Calculations on RhPtCuAl (F-43m) (at 6 GPa) with r2SCAN yield a calculated electronic band gap of 0.00 eV.
Calculations on Mg6S4SeTe (P3m1) with PBE0+D3(BJ) yield a calculated electronic band gap of 2.77 eV.
Calculations on Pb2ZrSnO6 (P4/mmm) with mBJ yield a calculated electronic band gap of 3.51 eV.
Calculations on ordered Si0.75Ge0.25O2 (C2) ([010]–[001] shear strain: +3.38%) with PBE0@PBE yield a calculated electronic band gap of 7.49 eV.